According to DFT (LDA), Y-doped rutile TiO2 with 1 Y replacing Ti and 1 interstitial Li per 16 formula units (most stable configuration found, fully relaxed cell, P1 symmetry, parent rutile axes a ≤ b, monodomain response at 0 K and fixed strain) (remark: the same calculation in r2SCAN+rVV10 missed its lab check; the rutile cell can't hold a distortion that may lower it; undoped rutile TiO2 comes out much too soft) has a c-axis relative permittivity between −1 and +1 MV/cm of 187, an electric polarisation induced by a 1 MV/cm field in the less polarisable sense of the c axis of 16.08 μC/cm2, a volumetric energy density stored at a c-axis bias of 1 MV/cm of the stiffer polarity of 7.76 J/cm³, an induced dipole moment per unit volume at 1 MV/cm along +c or −c, whichever is dielectrically softer of 16.84 μC/cm2 and an ESD at 1 MV/cm (along c, softer polarity) of 8.12 J/cm³.

At the r2SCAN+rVV10 with PBEsol's Born charges and ε∞ level, the Ruddlesden-Popper phase Ba4Hf3O10 ((001) film at -2% biaxial strain, space group Cmce, the ideal Ruddlesden-Popper cell's axes a ≤ b, single domain at 0 K and fixed strain) (remark: not checked against measurements) shows an out-of-plane dielectric constant between fields of ±1 MV/cm of 27.2, an out-of-plane ΔP at 1 MV/cm of 2.32 μC/cm2 and a dielectric energy storage density under a field of 1 MV/cm perpendicular to the film of 1.16 J/cm³.

According to DFT (PBEsol), SrZrO3 perovskite (1 Y replacing Zr, 1 H interstitial, 8-f.u. cell) (minimum-energy configuration among those sampled, fully optimized, P1 symmetry, a ≤ b ≤ c in pseudocubic notation, monodomain, clamped-cell response at 0 K) (remark: not checked against measurements; the cell is polar, so this may be a frozen ferroelectric's response) has a c-axis relative permittivity between −1 and +1 MV/cm of 38.8, an electric polarisation induced by a 1 MV/cm field in the less polarisable sense of the c axis of 3.30 μC/cm2, a volumetric energy density stored at a c-axis bias of 1 MV/cm of the stiffer polarity of 1.64 J/cm³, an induced dipole moment per unit volume at 1 MV/cm along +c or −c, whichever is dielectrically softer of 3.41 μC/cm2 and an ESD at 1 MV/cm (along c, softer polarity) of 1.71 J/cm³.

According to DFT (LDA), BaZrO3 perovskite (1 Y replacing Zr, 1 H interstitial, 8-f.u. cell) (minimum-energy configuration among those sampled, fully optimized, P1 symmetry, a ≤ b ≤ c in pseudocubic notation, monodomain, clamped-cell response at 0 K) (remark: not checked against measurements; the cell is polar, so this may be a frozen ferroelectric's response) has a b-axis relative permittivity between −1 and +1 MV/cm of 52.7, an induced dipole moment per unit volume along b at 1 MV/cm (dielectrically stiffer sense) of 4.50 μC/cm2, a stored energy density at 1 MV/cm along the b axis for the stiffer field polarity of 2.24 J/cm³, an induced polarization ΔP at E = 1 MV/cm in the more polarizable sense of b of 4.66 μC/cm2 and a volumetric capacitive energy density at 1 MV cm⁻¹ along b, for the field sign giving the larger induced polarization of 2.33 J/cm³.

According to DFT (PBEsol), perovskite (SrZrO3)_8 containing 1 Sr-site La and 1 O-site N (most stable configuration found, fully relaxed, Pm symmetry, pseudocubic a ≤ b ≤ c, clamped single-domain values at 0 K) (remark: not checked against measurements; the cell is polar, so this may be a frozen ferroelectric's response) has a c-axis relative permittivity between −1 and +1 MV/cm of 42.1, a ΔPc at 1 MV/cm of 3.64 μC/cm2 and an energy storage density at 1 MV/cm along c of 1.81 J/cm³.

At the DFT (PBEsol) level, perovskite (SrTiO3)_8 containing 2 Sr-site Ba and 2 Ti-site Zr (one SQS cell, fully relaxed to zero stress, Cc symmetry, pseudocubic axes with a ≤ b ≤ c, single domain at 0 K, constant strain) (remark: the same calculation in r2SCAN+rVV10 missed its lab check; seems to include a switch that may be irreversible; the cell is polar, so this may be a frozen ferroelectric's response; omits the quantum motion that keeps real SrTiO3 non-polar) shows a b-axis relative permittivity between −1 and +1 MV/cm of 171, an induced dipole moment per unit volume along b at 1 MV/cm (dielectrically stiffer sense) of 5.63 μC/cm2, a stored energy density at 1 MV/cm along the b axis for the stiffer field polarity of 2.65 J/cm³, an induced polarization ΔP at E = 1 MV/cm in the more polarizable sense of b of 24.52 μC/cm2 and a volumetric capacitive energy density at 1 MV cm⁻¹ along b, for the field sign giving the larger induced polarization of 8.44 J/cm³.

According to DFT (LDA), a perovskite CaTiO3 supercell of 8 formula units with 1 Ti replaced by W and 1 Ca removed (minimum-energy configuration among those sampled, fully optimized, P1 symmetry, a ≤ b ≤ c in pseudocubic notation, monodomain, clamped-cell response at 0 K) (remark: the same calculation in r2SCAN+rVV10 missed its lab check; the perovskite cell's tilts and polarity may come from its cation order; the cell is polar, so this may be a frozen ferroelectric's response; r2SCAN+rVV10 overestimates undoped CaTiO3's permittivity) has a b-axis relative permittivity between −1 and +1 MV/cm of 127, an induced dipole moment per unit volume along b at 1 MV/cm (dielectrically stiffer sense) of 8.65 μC/cm2, a stored energy density at 1 MV/cm along the b axis for the stiffer field polarity of 3.94 J/cm³, an induced polarization ΔP at E = 1 MV/cm in the more polarizable sense of b of 13.68 μC/cm2 and a volumetric capacitive energy density at 1 MV cm⁻¹ along b, for the field sign giving the larger induced polarization of 7.02 J/cm³.

According to DFT (PBEsol), Ca-alloyed rock-salt BaO containing 4 Ca in place of Ba per 16 formula units (1 SQS cell, unstressed, sp. gr. P1, apc ≤ bpc ≤ cpc, monodomain, 0 K, const. strain) (remark: not checked against measurements; the cell is polar, so this may be a frozen ferroelectric's response) has an effective dielectric constant along the a axis over a ±1 MV/cm field range of 52.8, a field-induced polarization along a at 1 MV/cm (stiffer sense) of 4.22 μC/cm2, an ESD at 1 MV/cm along a (stiffer bias polarity) of 1.98 J/cm³, a P(1 MV/cm) − P(0) along a in the softer sense of 4.95 μC/cm2 and a stored energy density at 1 MV/cm along a (softer field polarity) of 2.48 J/cm³.

According to DFT (PBEsol), SrZrO3 perovskite (1 Al replacing Zr, 1 H interstitial, 8-f.u. cell) (minimum-energy configuration among those sampled, fully optimized, P1 symmetry, a ≤ b ≤ c in pseudocubic notation, monodomain, clamped-cell response at 0 K) (remark: not checked against measurements; the cell is polar, so this may be a frozen ferroelectric's response) has a c-axis relative permittivity between −1 and +1 MV/cm of 43.3, an electric polarisation induced by a 1 MV/cm field in the less polarisable sense of the c axis of 3.71 μC/cm2, a volumetric energy density stored at a c-axis bias of 1 MV/cm of the stiffer polarity of 1.85 J/cm³, an induced dipole moment per unit volume at 1 MV/cm along +c or −c, whichever is dielectrically softer of 3.77 μC/cm2 and an ESD at 1 MV/cm (along c, softer polarity) of 1.88 J/cm³.

According to DFT (LDA), (Sc, N)-codoped rock-salt MgO (2 Sc replacing Mg, 2 N replacing O, 16 formula units) (lowest arrangement found, stress-free, space group Fmmm, pseudocubic axes a ≤ b ≤ c, single domain at 0 K and fixed strain) (remark: not checked against measurements; r2SCAN+rVV10 misses the rise in permittivity seen in real (Be,Mg)O films) has a c-axis relative permittivity between −1 and +1 MV/cm of 12.2, a ΔPc at 1 MV/cm of 0.99 μC/cm2 and an energy storage density at 1 MV/cm along c of 0.50 J/cm³.

At the DFT (PBEsol) level, a perovskite SrHfO3 supercell of 8 formula units with 2 Sr replaced by Na and 1 O removed (most stable configuration found, fully relaxed, Pm symmetry, pseudocubic a ≤ b ≤ c, clamped single-domain values at 0 K) (remark: not checked against measurements) shows a c-axis relative permittivity between −1 and +1 MV/cm of 29.1, a ΔPc at 1 MV/cm of 2.49 μC/cm2 and an energy storage density at 1 MV/cm along c of 1.24 J/cm³.

At the r2SCAN+rVV10 with PBEsol's Born charges and ε∞ level, the Ruddlesden-Popper phase Ba4Ti3O10 (stress-free, space group Fmm2, the ideal Ruddlesden-Popper cell's axes a ≤ b, single domain at 0 K and fixed strain) (remark: this method missed its lab check; seems to include a switch that may be irreversible; the cell is polar, so this may be a frozen ferroelectric's response) shows a b-axis relative permittivity between −1 and +1 MV/cm of 243, an induced dipole moment per unit volume along b at 1 MV/cm (dielectrically stiffer sense) of 3.62 μC/cm2, a stored energy density at 1 MV/cm along the b axis for the stiffer field polarity of 1.72 J/cm³, an induced polarization ΔP at E = 1 MV/cm in the more polarizable sense of b of 39.28 μC/cm2 and a volumetric capacitive energy density at 1 MV cm⁻¹ along b, for the field sign giving the larger induced polarization of 2.95 J/cm³.